First-principles data

LiY₃Te₄ [R3̄m]; r²SCAN+rVV10; volume 28.6 Å³/atom
TaRhGa [P63/mmc]; r²SCAN+rVV10; density 13.12 g/cm³; energy above competing phases 42 meV/atom; cohesive energy 6.30 eV/atom; states at Fermi level 0.54 per eV per atom